Crystal, Space group, System, Functional, Remark, "Formation energy relative to the most stable Cu site in the extreme Co-rich limit, where a native defect has zero formation energy [eV]", "Formation energy relative to the most stable Cu site in the extreme Si-rich limit, where a native defect has zero formation energy [eV]", Relative formation energy of Cu (most stable site = 0) at chemical potentials midway between the two limits [eV]
CoSi2, Fm-3m, "added Cu atom, kick-out configuration on an Co site", r²SCAN, not checked against measurements, 0.14, 1.08, 0.61